Calculated properties

the dissociation of adsorbed SiI2N(CH3)2 into adsorbed SiIN(CH3)2 and I on Si/Ti-terminated C54 TiSi2(131) (a < b < c setting) was studied in optB88-vdW//rev-vdW-DF2 (remark: the same calculation in rev-vdW-DF2 missed its lab check; an adsorbate has partly split; no saddle was found on the path), where its peak energy of the proposed reaction pathway with respect to the adsorbed reactant equals 0.00 eV.
Within CCSD(T)//ωB97X-D3(BJ), the gas-phase dissociative ionization e⁻ + P(SMe)3 → P(SMe)2⁺ + SMe + 2 e⁻ (remark: not checked against measurements) is found to have a thermochemical onset at 0 K of 9.36 eV.
A C dopant on an O site (CO) in cubic indium(III) oxide (μ_tot(q = +6) = 0 μB, μ_tot(q = +5) = 1 μB) was studied in HSE06 (remark: it has rearranged away from the named sites; one charge is never the lowest (negative U); an unsure charge correction; the host also self-traps holes; such barriers missed their lab check, and real ones can be far lower), where its classical barrier for hole capture at charge state +5 (configuration-coordinate diagram) equals 0.16 eV.
an isolated Sn adatom on the bare GaN(10-10) surface was studied in HSE06//r²SCAN+rVV10 (remark: the same calculation in r2SCAN+rVV10 missed its lab check on barriers; the program warned about an electronic state; assumes that the spin changes freely along the path), where its adatom migration barrier for hopping in the second most favourable direction equals 1.576 eV.
A Ga atom (bonded to 4 O; 3.94 Å from the defect) at an O vacancy (charge 0; the missing O was bonded to 2 Ga and 1 Zn; nearest metals Ga at 1.2 Å, Ga at 1.6 Å, Zn at 2.1 Å, Zn at 2.8 Å and Ga at 3.2 Å) in Ga-Zn-O in the amorphous phase (Ga:Zn at. ratio 1:1) was studied in r2SCAN (remark: not checked against measurements; a learned potential made the glass; with the core hole its sign may differ), where its initial-state Ga 1s core-level shift (CLS) from the mean Ga binding energy in the defect-free film equals -0.08 eV and its Ga 1s binding energy shift in the initial-state approximation, relative to the same atom without the defect equals -0.03 eV.
thermal ALD of Ru on Ru(0001) from Ru(hfac)2(CO)2, then O3, then H2 (doses: 10 Pa for 2 s then 100 Pa for 10 s then 100 Pa for 10 s, with 5 s purges, hfac: hexafluoroacetylacetonate) was studied in a mean-field microkinetic model on optB88-vdW//rev-vdW-DF2 (worse than guessing on published processes) (remark: this model missed its lab check; the model has no sink for the precursor's carbon, so any that stays limits growth), where its T_min of the ALD window (scan range 50–400 °C) equals 100 °C.
The reaction Sn (adatom) + Ga (top layer) → Sn (top layer) + Ga (adatom) (incorporation of an adatom) on clean GaAs (110) facet (slab model with a 1.35 nm² lateral cell) was studied in r²SCAN+rVV10, where its Bader charge of the Sn adatom equals 0.37 e and its Bader charge of Sn in the topmost layer equals 0.64 e.
an isolated Ru atom adsorbed on the basal plane of single-layer 1T-PtS2 was studied in HSE06+D3(BJ)//r²SCAN+rVV10 (remark: the same calculation in r2SCAN+rVV10 missed its lab check on metal adatoms; the adatom is metastable, as it's lower once it enters or rearranges the surface; functionals disagree on its spin), where its atomic adsorption energy with respect to the isolated atom (negative means binding) equals -2.845 eV.
A Zn dopant on a La site (ZnLa) in A-type lanthana (charge +2, spin 3/2, about C3v symmetry, nucleus: La with 7 O at 2.35 to 2.80 Å, 2.77 Å from the atom with the most spin, mean of 6 alike) was studied in HSE06 (remark: a lower, rearranged state exists; the ground state is unsure), where its atomic spin population (Voronoi partitioning) equals -0.005 electrons and its Nd↑ − Nd↓ in the atom's PAW sphere equals -0.003 electrons.
Within transition-state theory with Eckart tunneling on CCSD(T)//ωB97X-D3(BJ), the metathesis reaction HfH2(CH3O)2 + AlH3 → HfH3(CH3O) + AlH2(CH3O) in the gas phase (remark: not checked against measurements; in ωB97M-V at 300 °C it's limited by the products' separation, so only an upper bound; overstated, as the saddle lies below the reactants; the pair may be trapped as a complex; its basis overbinds saddles with such heavy atoms, so the barrier is probably too low) is found to have a log10 k at 100 °C (high-pressure limit, k in cm³ molecule⁻¹ s⁻¹) of -19.6, a log10 k at 200 °C (high-pressure limit, k in cm³ molecule⁻¹ s⁻¹) of -17.3, a log10 k at 300 °C (high-pressure limit, k in cm³ molecule⁻¹ s⁻¹) of -15.8 and a log10 k at 400 °C (high-pressure limit, k in cm³ molecule⁻¹ s⁻¹) of -14.7.
Within TASK on r²SCAN+rVV10 geometries, P-3m1 HfS2 doped with 1.7×10^21 cm^-3 N on S sites (5.56% substitution) (bulk layered structure, periodically repeated neutral impurities, r2SCAN+rVV10 lattice of the pure host, spin-orbit coupling not included) (remark: not checked against measurements) is found to have an EV − EF (undoped host with the same number of holes in jellium) of 0.243 eV.
Within PBEsol, the band of the Hf-Cl stretch of Cl bonded to Hf (the higher in wavenumber of 2 such; one mode per cell) at the reacting site before the step O-H* + O-HfCl3* → (O)2HfCl2* + HCl (earlier: HfCl4 binds at O-H and loses Cl as HCl; one surface proton had also moved) on HfO2(001) (monoclinic, hydroxylated, 7.6 bridging OH/nm²) (computational cell 1.1 nm² in area) (remark: not checked against measurements) is found to have an absolute IR intensity A per cell (E-field perpendicular to the surface) of 24 km/mol.
Within HSE06 at r²SCAN's lattice, a vacant N site next to an Al dopant on a Si site (VN–AlSi) in beta-silicon nitride (charge -1, Cs symmetry, local vibrational mode: the 2nd highest of 2, mostly of atoms other than the defect's Al, in a phonon gap) (remark: its lab check passed, but had no case like this) is found to have a harmonic frequency ω of 825 cm⁻¹.
Within ωB97M-V//ωB97X-D3(BJ), the gas-phase protolysis Co(EtCp)2 + HCOOH → Co(EtCp)(HCOO) + EtCpH (EtCpH: 1-ethylcyclopentadiene) (remark: this method missed its lab check on activation energies; part of the path wasn't followed, so the barrier may be higher) is found to have an enthalpy of activation at 298 K (doublet pathway, from separated reactants) of 79.3 kJ mol⁻¹.
Within HSE06, interstitial Ag (Ag_i) diffusion in rhombohedral perovskite LAO (path: the lowest for long-range travel, charge +2) (remark: rough, as the host's stress is far from linear; the supercell may bias an open shell's anisotropy; depends on the cell's size; not checked against measurements) is found to have a lowest principal value of the migration dipole tensor, P_saddle − ⟨P_ground⟩ with the ground state averaged over its orientations (positive when it dilates the lattice) of -0.2 eV, a ΔP2 (ΔP1 ≤ ΔP2 ≤ ΔP3), principal values of the saddle-point elastic dipole minus the orientation-averaged ground-state dipole, positive = expansive of 6.2 eV and a maximum eigenvalue of the elastic dipole difference P_saddle − ⟨Pgs⟩, with ⟨ ⟩ the average over orientations (positive = expansive) of 11.6 eV.
La on Hf's site in amorphous Hf41Si11N48 (mean over sites) was studied in PBEsol on r²SCAN geometries (remark: not checked against measurements; a learned potential made the glass), where its substitution energy relative to bulk La and bulk Hf equals 0.78 eV.